DFT results

r²SCAN run on Al3PAs2 [P63mc, no. 186] finished: volume = 22.1 Å³/atom
optB88-vdW run on Ca2AgIn [P4/mmm] finished: density of states within about 0.2 eV of the Fermi level = 0.678 states/eV per atom
GGA-PBEsol run on V2Pt3 [I4/mmm] finished: lowest optical phonon at the zone centre (negative if imaginary) = 72.44 cm⁻¹
DFT-LDA run on Ca6Se3TeS2 [C2/m] (remark: doubtful) finished: electron effective mass = 0.39 m_e